Simulation summary

When Cs2PdF7 (space group I4/mmm, #139) is calculated with DFT (r2SCAN), the maximum magnetic moment on an individual atom is 0.88 Bohr magnetons and the μ_0M_s is 0.06 T.